Formula & Space group & System & Method & Remark & Formation energy [eV/atom] \\
\hline
BiSbSe3 & - & free-standing 2D crystal & LDA & - & -0.25 \\
Sn4CdSeTe4 & I4mm & - & GGA-PBE & - & -0.30 \\
Au2GeS3 & Fdd2 & - & LDA & doubtful: it includes the strain energy of another functional's geometry & -0.15 \\
ordered Li3Cd0.5Zn0.5 & R-3m & - & LDA & - & -0.15 \\
Sn2NiAuAg4 & P-4m2 & - & TPSS & doubtful: it includes the strain energy of another functional's geometry & -0.03 \\
TaVO5 & I4mm & - & GGA-PBE & - & -2.35 \\
YCsO2 & P63/mmc & - & MACE-MPA-0 (machine-learned potential) & - & -2.75 \\
AlGaO3 & R3 & - & GGA-PBEsol & doubtful: it includes the strain energy of another functional's geometry & -2.48 \\
PbSn2SeTe2 & P3m1 & - & GGA-PBE & - & -0.36 \\
In2AuCu2 & P3m1 & - & GGA-PBEsol & - & -0.09 \\
AlInP2 & P3m1 & - & GGA-PBE & doubtful: it includes the strain energy of another functional's geometry & -0.20 \\
PbSnSTe & Pmn21 & - & SCAN & doubtful: it includes the strain energy of another functional's geometry & -0.35 \\